With PBEsol (partly with r2SCAN force constants) + T-matrix and Boltzmann transport, we obtain for Y on B's site in cubic BAs in F-43m (neutral, Y relaxed off the site, like an interstitial beside a vacancy, 1e20 defects/cm³) (remark: the same calculation in r2SCAN missed its lab check; from a small supercell, whose images affect the defect strongly) a 300 K lattice thermal conductivity with phonon MFPs boundary-limited to 20 nm of 15.0 W m-1 K-1, a 300 K lattice thermal conductivity with phonon MFPs boundary-limited to 100 nm of 30.6 W m-1 K-1 and a 300 K lattice thermal conductivity with phonon MFPs boundary-limited to 1000 nm of 47.4 W m-1 K-1. Calculations on phosphorus on the indium site in zinc-blende InAs in F-43m (charge state +2, free-carrier scattering neglected) with PBEsol (partly with r2SCAN force constants) + T-matrix and Boltzmann transport (remark: the same calculation in r2SCAN missed its lab check on dopants that give free carriers; the defect's scattering is probably a little low; the host's gap nearly or wholly closes in this functional) yield a phononic thermal conductivity at 300 K with 1 × 10¹⁷ defects per cubic centimeter of 20.8 W m-1 K-1, a lattice thermal conductivity κ_L (300 K, 1e18 defects/cm³) of 20.6 W m-1 K-1, a phonon thermal conductivity at 300 K and a defect density of 1 × 10¹⁹ cm⁻³ of 19.3 W m-1 K-1, a κ_latt(300 K) at a defect concentration of 1×10²⁰ cm⁻³ of 14.1 W m-1 K-1 and a phonon heat conductivity for 1 × 10²¹ defects per cubic centimeter at 300 K of 7.39 W m-1 K-1. Calculations on platinum on the silicon site in beta-SiC (charge state +2, free-carrier scattering neglected) with HSE06 (partly with r2SCAN force constants) + T-matrix and Boltzmann transport (remark: the same calculation in r2SCAN missed its lab check on dopants that give free carriers; the defect's scattering is probably a little low; from a small supercell, whose images affect the defect strongly) yield a phononic thermal conductivity at 300 K with 1 × 10¹⁷ defects per cubic centimeter of 535 W m-1 K-1, a lattice thermal conductivity κ_L (300 K, 1e18 defects/cm³) of 504 W m-1 K-1, a phonon thermal conductivity at 300 K and a defect density of 1 × 10¹⁹ cm⁻³ of 389 W m-1 K-1 and a κ_latt(300 K) at a defect concentration of 1×10²⁰ cm⁻³ of 172 W m-1 K-1. Calculations on zinc on the gallium site in 3C-GaP (q = -1, n_def = 1 × 10²⁰ cm⁻³, no scattering by free carriers) with PBEsol (partly with r2SCAN force constants) + T-matrix and Boltzmann transport (remark: the same calculation in r2SCAN missed its lab check on dopants that give free carriers; the defect's scattering is probably a little low) yield a LTC at 300 K with the defect modelled solely by changes in interatomic force constants of 83.2 W m-1 K-1. With r2SCAN + T-matrix and Boltzmann transport, we obtain for Te on P's site in zinc-blende InP in F-43m (charge +1, no free-carrier scattering, 1e20 defects/cm³) (remark: this method missed its lab check on dopants that give free carriers; the defect's scattering is probably a little low) a LTC at 300 K with the defect modelled solely by changes in interatomic force constants of 35.7 W m-1 K-1. Calculations on H on N's site in wurtzite AlN in P63mc (charge -2, H relaxed off the site, like an interstitial beside a vacancy, no free-carrier scattering, averaged over directions) with r2SCAN + T-matrix and Boltzmann transport (remark: this method missed its lab check on dopants that give free carriers; the defect's scattering is probably a little low; its structure depends on the supercell's size) yield a phononic thermal conductivity at 300 K with 1 × 10¹⁷ defects per cubic centimeter of 344 W m-1 K-1, a lattice thermal conductivity κ_L (300 K, 1e18 defects/cm³) of 337 W m-1 K-1, a phonon thermal conductivity at 300 K and a defect density of 1 × 10¹⁹ cm⁻³ of 286 W m-1 K-1, a κ_latt(300 K) at a defect concentration of 1×10²⁰ cm⁻³ of 149 W m-1 K-1 and a phonon heat conductivity for 1 × 10²¹ defects per cubic centimeter at 300 K of 52.1 W m-1 K-1. Calculations on hydrogen on the arsenic site in zinc-blende GaAs in F-43m (q = -2, H relaxed into a vacancy–H_i-like complex, phonon–electron scattering omitted, n_def = 1 × 10^20 cm^-3) with HSE06 (partly with r2SCAN force constants) + T-matrix and Boltzmann transport (remark: the same calculation in r2SCAN missed its lab check on dopants that give free carriers; may not be converged in the phonon mesh; from a small supercell, whose images affect the defect strongly; rough, as an atom is too loosely held to be harmonic) yield a κ_L (300 K, defect mass perturbation only) of 37.5 W m-1 K-1. Calculations on Se on N's site in wurtzite GaN in P63mc (charge +1, no free-carrier scattering, averaged over directions) with PBEsol (partly with r2SCAN force constants) + T-matrix and Boltzmann transport (remark: the same calculation in r2SCAN missed its lab check on dopants that give free carriers; the defect's scattering is probably a little low) yield a phononic thermal conductivity at 300 K with 1 × 10¹⁷ defects per cubic centimeter of 224 W m-1 K-1, a lattice thermal conductivity κ_L (300 K, 1e18 defects/cm³) of 220 W m-1 K-1, a phonon thermal conductivity at 300 K and a defect density of 1 × 10¹⁹ cm⁻³ of 193 W m-1 K-1, a κ_latt(300 K) at a defect concentration of 1×10²⁰ cm⁻³ of 115 W m-1 K-1 and a phonon heat conductivity for 1 × 10²¹ defects per cubic centimeter at 300 K of 44.2 W m-1 K-1. With PBEsol (partly with r2SCAN force constants) + T-matrix and Boltzmann transport, we obtain for vanadium on the silicon site in β-Si₃N₄ (defect density 1e20 cm-3, -1 charge state, 2 unpaired spins, electron-phonon scattering not included) (remark: the same calculation in r2SCAN missed its lab check on dopants that give free carriers; the defect's scattering is probably a little low; leaves out scattering by the defect's spin or reorientation; this method makes the pure crystal's conductivity far too high) a lattice thermal conductivity perpendicular to the c axis at 300 K of 52.9 W m-1 K-1 and a phonon thermal conductivity parallel to the c-axis at T = 300 K of 97.2 W m-1 K-1. Calculations on Be on Ga's site in beta-Ga2O3 in C2/m (tetrahedral Ga site, charge -1, no free-carrier scattering, 1e20 defects/cm³, averaged over directions) with HSE06 (partly with r2SCAN force constants) + T-matrix and Boltzmann transport (remark: the same calculation in r2SCAN missed its lab check on dopants that give free carriers; the defect's scattering is probably a little low; the change in the bonds probably reaches beyond the atoms calculated) yield a LTC at 300 K with the defect modelled solely by changes in interatomic force constants of 14.9 W m-1 K-1. Calculations on carbon on the aluminum site in zinc-blende AlAs (q = +1, n_def = 1 × 10²⁰ cm⁻³, no scattering by free carriers) with PBEsol (partly with r2SCAN force constants) + T-matrix and Boltzmann transport (remark: the same calculation in r2SCAN missed its lab check on dopants that give free carriers) yield a κ_L (300 K, defect mass perturbation only) of 66.6 W m-1 K-1. Calculations on boron on the tin site in rutile SnO₂ in P4₂/mnm (B relaxed into a vacancy–B_i-like complex with q = -1, phonon–electron scattering omitted, directional avg.) with HSE06 (partly with r2SCAN force constants) + T-matrix and Boltzmann transport (remark: the same calculation in r2SCAN missed its lab check on dopants that give free carriers; the defect's scattering is probably a little low) yield a phononic thermal conductivity at 300 K with 1 × 10¹⁷ defects per cubic centimeter of 47.7 W m-1 K-1, a lattice thermal conductivity κ_L (300 K, 1e18 defects/cm³) of 47.2 W m-1 K-1, a phonon thermal conductivity at 300 K and a defect density of 1 × 10¹⁹ cm⁻³ of 43.3 W m-1 K-1, a κ_latt(300 K) at a defect concentration of 1×10²⁰ cm⁻³ of 27.5 W m-1 K-1 and a phonon heat conductivity for 1 × 10²¹ defects per cubic centimeter at 300 K of 10.8 W m-1 K-1. With r2SCAN + T-matrix and Boltzmann transport, we obtain for boron on the magnesium site in rock-salt MgO (defect charge +1, B in a relaxed off-site position, scattering by free carriers excluded, 1e20 defects per cm³) (remark: this method missed its lab check on dopants that give free carriers; the defect's scattering is probably a little low) a LTC at 300 K with the defect modelled solely by changes in interatomic force constants of 39.6 W m-1 K-1. Calculations on antimony on the indium site in cubic In₂O₃ (indium site of S₆ point symmetry, charge q = +2, scattering from mobile carriers omitted, [defect] = 1 × 10²⁶ m⁻³) with r2SCAN + T-matrix and Boltzmann transport (remark: this method missed its lab check on dopants that give free carriers; the defect's scattering is probably a little low) yield a 300 K lattice thermal conductivity with phonon MFPs boundary-limited to 20 nm of 3.63 W m-1 K-1, a 300 K lattice thermal conductivity with phonon MFPs boundary-limited to 100 nm of 6.09 W m-1 K-1 and a 300 K lattice thermal conductivity with phonon MFPs boundary-limited to 1000 nm of 10.3 W m-1 K-1. Calculations on Ca on Hf's site in monoclinic HfO2 in P21/c (charge -2, no free-carrier scattering, 1e20 defects/cm³, averaged over directions) with r2SCAN + T-matrix and Boltzmann transport (remark: this method missed its lab check on dopants that give free carriers; the defect's scattering is probably a little low; the host's anharmonic force constants fit less well than usual) yield a LTC at 300 K with the defect modelled solely by changes in interatomic force constants of 11.7 W m-1 K-1. Calculations on platinum on the zinc site in ZnInGaO₄ in R3m (modeled as ordered, defect of charge +2 with 2 unpaired spins, ignoring phonon scattering by free carriers, mean over all directions) with r2SCAN + T-matrix and Boltzmann transport (remark: this method missed its lab check on dopants that give free carriers; the defect's scattering is probably a little low; leaves out scattering by the defect's spin or reorientation; the real, disordered material conducts heat much less well) yield a phononic thermal conductivity at 300 K with 1 × 10¹⁷ defects per cubic centimeter of 24.7 W m-1 K-1, a lattice thermal conductivity κ_L (300 K, 1e18 defects/cm³) of 24.3 W m-1 K-1, a phonon thermal conductivity at 300 K and a defect density of 1 × 10¹⁹ cm⁻³ of 22.0 W m-1 K-1, a κ_latt(300 K) at a defect concentration of 1×10²⁰ cm⁻³ of 14.6 W m-1 K-1 and a phonon heat conductivity for 1 × 10²¹ defects per cubic centimeter at 300 K of 5.85 W m-1 K-1. Calculations on interstitial Cu in BN in F-43m (charge +1, no free-carrier scattering) with HSE06 (partly with r2SCAN force constants) + T-matrix and Boltzmann transport (remark: the same calculation in r2SCAN missed its lab check on dopants that give free carriers; the defect's scattering is probably a little low; may not be converged in the phonon mesh; from a small supercell, whose images affect the defect strongly) yield a phononic thermal conductivity at 300 K with 1 × 10¹⁷ defects per cubic centimeter of 898 W m-1 K-1, a lattice thermal conductivity κ_L (300 K, 1e18 defects/cm³) of 859 W m-1 K-1, a phonon thermal conductivity at 300 K and a defect density of 1 × 10¹⁹ cm⁻³ of 662 W m-1 K-1 and a κ_latt(300 K) at a defect concentration of 1×10²⁰ cm⁻³ of 247 W m-1 K-1. With HSE06 (partly with r2SCAN force constants) + T-matrix and Boltzmann transport, we obtain for indium on the aluminum site in sapphire (Al₂O₃) (orientationally averaged, 1×10²⁰ cm⁻³ defects in the -2 charge state, In displaced from the lattice site on relaxation, without phonon–carrier scattering) (remark: the same calculation in r2SCAN missed its lab check on dopants that give free carriers; the defect's scattering is probably a little low; may not be converged in the phonon mesh) a LTC at 300 K with the defect modelled solely by changes in interatomic force constants of 28.8 W m-1 K-1. Calculations on an antimony substitutional in α-Ge (charge state +1, free-carrier scattering neglected) with r2SCAN + T-matrix and Boltzmann transport (remark: this method missed its lab check on dopants that give free carriers) yield a phononic thermal conductivity at 300 K with 1 × 10¹⁷ defects per cubic centimeter of 60.4 W m-1 K-1, a lattice thermal conductivity κ_L (300 K, 1e18 defects/cm³) of 60.2 W m-1 K-1, a phonon thermal conductivity at 300 K and a defect density of 1 × 10¹⁹ cm⁻³ of 58.7 W m-1 K-1, a κ_latt(300 K) at a defect concentration of 1×10²⁰ cm⁻³ of 49.5 W m-1 K-1 and a phonon heat conductivity for 1 × 10²¹ defects per cubic centimeter at 300 K of 29.3 W m-1 K-1. Calculations on a hafnium substitutional in Si-I (1×10²⁰ cm⁻³ neutral defects, Hf displaced from the lattice site after relaxation) with PBEsol (partly with r2SCAN force constants) + T-matrix and Boltzmann transport (remark: the same calculation in r2SCAN missed its lab check; from a small supercell, whose images affect the defect strongly) yield a κ_L (300 K, defect mass perturbation only) of 52.7 W m-1 K-1 and a LTC at 300 K with the defect modelled solely by changes in interatomic force constants of 62.4 W m-1 K-1. Calculations on arsenic on the oxygen site in zincite (ZnO) (q = -1, defect density 1×10²⁰ cm⁻³, without phonon-carrier scattering, orientational average) with HSE06 (partly with r2SCAN force constants) + T-matrix and Boltzmann transport (remark: the same calculation in r2SCAN missed its lab check on dopants that give free carriers) yield a κ_L (300 K, defect mass perturbation only) of 47.3 W m-1 K-1. With HSE06 (partly with r2SCAN force constants) + T-matrix and Boltzmann transport, we obtain for tin on the antimony site in cubic AlSb (q = -1, n_def = 1 × 10²⁰ cm⁻³, no scattering by free carriers) (remark: the same calculation in r2SCAN missed its lab check on dopants that give free carriers; the defect's scattering is probably a little low; the change in the bonds probably reaches beyond the atoms calculated) a 300 K lattice thermal conductivity with phonon MFPs boundary-limited to 20 nm of 5.85 W m-1 K-1, a 300 K lattice thermal conductivity with phonon MFPs boundary-limited to 100 nm of 15.6 W m-1 K-1 and a 300 K lattice thermal conductivity with phonon MFPs boundary-limited to 1000 nm of 36.7 W m-1 K-1. Calculations on In on B's site in zinc-blende BP in F-43m (neutral, 1e20 defects/cm³) with HSE06 (partly with r2SCAN force constants) + T-matrix and Boltzmann transport (remark: the same calculation in r2SCAN missed its lab check; from a small supercell, whose images affect the defect strongly) yield a 300 K lattice thermal conductivity with phonon MFPs boundary-limited to 20 nm of 26.8 W m-1 K-1, a 300 K lattice thermal conductivity with phonon MFPs boundary-limited to 100 nm of 58.4 W m-1 K-1 and a 300 K lattice thermal conductivity with phonon MFPs boundary-limited to 1000 nm of 92.2 W m-1 K-1. With r2SCAN + T-matrix and Boltzmann transport, we obtain for carbon on the beryllium site in wurtzite BeO in P6₃mc (defect charge -4, off-center C resembling an interstitial next to a vacancy, scattering by free carriers excluded, 1e20 defects per cm³, mean over crystal directions) (remark: this method missed its lab check on dopants that give free carriers; the defect's scattering is probably a little low) a LTC at 300 K with the defect modelled solely by changes in interatomic force constants of 93.1 W m-1 K-1.